Simulation summary

1. Bi2Ge2O7 (110) (C2/m), terminated by O over O and Bi: DFT-r2SCAN γ_surf 0.53 J/m2